First-principles data

Task: estimate the LDA result for PtCo5Al6 (Cmmm) (remark: doubtful: it includes the strain energy of another functional's geometry).
Answer: formation energy -0.72 eV/atom

Q: What does r²SCAN+SOC give for a (10-10)-oriented surface of ZrNiAuAl (P-3m1) (11.0 Å thick layer)?
A: The density of states within about 0.2 eV of the Fermi level is 0.594 states/eV per atom.

Task: estimate the PET-OMAD-S (machine-learned potential) result for the (100) surface of AgAuCuSn (P21/m) (10.2 Å film).
Answer: surface energy 0.64 J/m2

Q: What does PET-OMAD-S+D3(BJ) (machine-learned potential) give for a Se-on-As substitution (site 2 of 4) in In6NPAs4 (Pm) (1 of 8 replaced)?
A: The substitution energy is -0.65 eV.

Task: estimate the SevenNet-0 (machine-learned potential) result for Rb2Na2Cd2Te3Se (Pm).
Answer: volume 36.2 Å³/atom

Q: What does r²SCAN give for a neutral Rh-site vacancy in Ti2IrRhCo2Al2 (P-4m2) (calculated in a cell of 32 atoms)?
A: The density of states within about 0.4 eV of the Fermi level is 0.319 states/eV per atom, the spin polarisation near the Fermi level is 70.91 %, the net spin moment of the cell is 5 μB and the largest spin moment on one atom is 1.248 μB.

Q: What does GGA-PBEsol give for In5NAs3Sb (R3m) (remark: without LO-TO splitting)?
A: The highest zone-center phonon is 494 cm-1.

Task: estimate the r²SCAN+D3(BJ) result for the (100) surface of MgCdZn2O4 (I-4m2) (6.6 Å film).
Answer: electron affinity 3.56 eV

Task: estimate the r²SCAN+rVV10+SOC result for a neutral Se vacancy in HgZn3S3Se (R3m) (32-atom cell, from the pure elements) (remark: doubtful: it includes the strain energy of another functional's geometry).
Answer: formation energy 2.50 eV

Task: estimate the GGA-PBEsol result for the (10-10) surface of Y3NiGa3Sn2 (P-62m) (6.2 Å film).
Answer: work function 3.59 eV

Q: What does r²SCAN give for a Mo-on-Ta substitution in TaNb5C3 (R3) (1 of 4 replaced)?
A: The substitution energy is 0.88 eV.

Task: estimate the HSE06 result for a Cu-on-Fe substitution in V2MoFe (P4/mmm) (1 of 8 replaced).
Answer: density of states within about 0.4 eV of the Fermi level 0.321 states/eV per atom